Computed values

## Ba₅SrO₆ in C2/m
HSE results
net spin moment: 0.00 μB per atom

## MgCoTi(AsO4)3 in R3c
r2SCAN+U results
net spin moment: 0.00 μB per atom

## KC₃O₅N₄H in P-1
r2SCAN+rVV10 results
net spin moment: 0.00 μB per atom

## Rb₇O₂Br₃ in I4/mmm
r2SCAN+rVV10 results
net spin moment: 0.00 μB per atom